{"compound": "(110)-oriented TaMg2La2Sr2SbO12 surface", "space_group": "P21", "method": "r2SCAN", "remark": "may be polar", "surface formation energy [J m⁻²]": 1.64}